DFT results

crystal & symmetry & method & density of states N(E) averaged over approximately E$_F$ ± 0.2 eV [states/eV per atom] & arithmetic mean of the Voigt and Reuss shear moduli [GPa] & Young's modulus (Voigt–Reuss–Hill average) [GPa] & elastic stiffness constant C$_{11}$ [GPa] & elastic stiffness constant C$_{12}$ [GPa] & elastic stiffness constant C$_{13}$ [GPa] \\
\hline
Cu$_4$SiP & R$\bar{3}$m, no. 166 & DFT-PBEsol & 0.373 & 42.15 & 114.7 & 195.9 & 114.8 & 99.60 \\